Compound & Space group & Method & Mean bond length between the Hf site and its 9 nearest neighbours [angstrom] \\
\hline
HfSiP2 & Pm & DFT-PBEsol & 2.721 \\